| Formula | System | Theory | Remark | Intensity-weighted band center in the harmonic approximation [cm^-1] |
|---|---|---|---|---|
| α-cristobalite SiO2(101) with 4.9 single silanols per nm² | band of the bend of CH bonded to two C and Hf (mixed with the Si-O stretch of OH bonded to Si; the 5th highest in wavenumber of 6 such; 5 modes per cell) at the reacting site after the step O-H* + HfCp2Cl2 → O-Hf(C5H5)2Cl* + HCl, 1.6 nm² cell | r2SCAN+rVV10 | such values missed their lab check in r2SCAN+rVV10; the product may have lower forms | 937 |